When the (10$\bar{1}$1) facet of Zr$_7$Ba$_2$O$_{16}$ (R$\bar{3}$, #148) (outermost layer Zr, subsurface O, from the bulk band edges) is calculated with HSE, the ionization energy is 5.67 eV. We ran HSE on the (011) facet of Mg$_2$SrO$_3$ (Immm, #71) (outermost layer half a layer of Sr, subsurface O, from the bulk band edges) and found that its ionization energy is 4.34 eV. We ran HSE on the (110) facet of Zn$_6$Ba$_3$Si$_4$TeO$_{20}$ (C2/m, #12) (outermost layer O, subsurface Zn (out of ZnO) and O, from the bulk band edges) and found that its ionization energy is 7.24 eV. We ran r2SCAN+rVV10 on the (110) facet of InMg$_2$CuSe$_4$ (Cm, #8) (outermost layer Se, subsurface Mg, Se and In, from the bulk band edges) and found that its ionization energy is 4.48 eV. We ran HSE on the (01$\bar{1}$2) facet of ordered Mg$_{0.5}$Hg$_{0.5}$O (R$\bar{3}$m, #166) (outermost layer O, subsurface MgHg, from the bulk band edges) and found that its ionization energy is 6.78 eV. We ran HSE on the (0001) facet of Bi$_2$Mg$_2$Ca (P$\bar{3}$m1, #164) (outermost layer Mg, subsurface Bi, from the bulk band edges) and found that its ionization energy is 3.71 eV. We ran HSE on the (101) surface of Al2SbP (I-42d) (ending in half a plane of Al over Sb, from the bulk band edges) and found that its ionization energy is 5.50 eV. When the (10-2) surface of G-La2Si2O7 (P21/c) (ending in La over 2 O, from the bulk band edges) is calculated with r²SCAN, the ionization energy is 5.16 eV. When the (01-15) surface of Th3N4 (R-3m) (ending in N over ThN, from the bulk band edges) is calculated with r²SCAN, the ionization energy is 3.42 eV. When the (10$\bar{1}$) facet of C$_8$H$_{11}$NO$_7$ (P$\bar{1}$, #2) (outermost layer H$_2$O, subsurface H$_2$C$_2$O, from the bulk band edges) is calculated with HSE, the ionization energy is 5.87 eV. When the (01$\bar{1}$2) facet of RhMgF$_6$ (R$\bar{3}$, #148) (outermost layer half a layer of F, subsurface 2 F and MgRh, from the bulk band edges) is calculated with HSE, the ionization energy is 10.28 eV. We ran HSE on the (110) surface of AgInSeS (I212121) (ending in AgInSe2 over S, from the bulk band edges) and found that its ionization energy is 6.14 eV. We ran r²SCAN on the (103) facet of Mn$_2$La$_2$O$_3$Se$_2$ (I4/mmm, #139) (outermost layer Se, subsurface O, from the bulk band edges) and found that its ionization energy is 4.07 eV. When the (110) facet of ordered Ga$_{0.75}$Al$_{0.25}$Sb (P$\bar{4}$3m, #215) (outermost layer Ga$_2$Sb$_2$, subsurface GaAlSb$_2$, from the bulk band edges) is calculated with HSE, the ionization energy is 4.91 eV. We ran HSE on the (110) facet of InCuSeS (Cc, #9) (outermost layer Cu, subsurface S, from the bulk band edges) and found that its ionization energy is 5.90 eV. We ran HSE on the (001) facet of Ag$_3$SbF$_{12}$ (P$\bar{1}$, #2) (outermost layer F, subsurface F and F, from the bulk band edges) and found that its ionization energy is 9.69 eV.